amorphous SiO2 surface with OH at an areal density of 4.1 nm⁻², surface O atom (bonded to H and Si, and to Ti of the adsorbate; 0.4 Å below the adsorbate-free surface's top heavy atom) beside intact adsorbed TiF4, coverage 0.69 per nm² by PBEsol ΔSCF on r2SCAN+rVV10 geometries (remark: its lab check passed, but had no case like this; one small patch, and a learned potential made the glass; the surface is metastable, as it has a lower form) → oxygen 1s ionisation energy referred to the adsorbate-free surface's vacuum level after calibration against a single measured line 539.42 eV, ΔBE(O 1s) vs. the substrate peak 1.26 eV
aqueous conversion of [La(C5H7O2)(H2O)7]²⁺ (tricapped trigonal prismatic, singlet, ligand bound by 2 carbonyl O) to [La(C5H7O2)(H2O)5]²⁺ (capped octahedral, singlet, ligand bound by 2 carbonyl O), balanced by liquid water; ligand, in any protonation state: acetylacetonate by PBE0-D3(BJ)/SMD//B3LYP-D4 with no outer waters (remark: not checked against measurements) → standard Gibbs free energy change at 25 °C 1.2 kJ mol⁻¹
4H-silicon carbide, complex formed by a F substitutional on C and a C-site vacancy, 4H polytype, charge +1, on the C site with 4 Si at 1.89 Å and the C site with 4 Si at 1.88 to 1.90 Å, atom: Si with 1 F at 1.64 Å, 2 C at 1.83 Å and 1 Si at 2.43 Å, 1.6 Å from the defect by r2SCAN ΔSCF (remark: such values missed their lab check; the frozen core may make Si's shifts 10 to 20% too large) → Si 2p core-level shift relative to the same site in the perfect crystal 0.59 eV, ΔEB(Si 2p) relative to the perfect-crystal Si site average 0.60 eV, initial-state contribution to the Si 2p core-level shift relative to the same site in the perfect crystal 0.71 eV, final-state term of the Si 2p CLS (referenced to the equivalent site in the defect-free bulk) -0.12 eV
Cu_Ta substitutional defect in amorphous Ru50Ta50, mean over sites by r²SCAN (remark: this method missed its lab check; a learned potential made the glass; only 2 sites gave a value; sites were chosen for an easy hop of the host's atom) → activation energy offset from tantalum self-diffusion by vacancy hopping (migration energy difference minus vacancy binding energy) -0.30 eV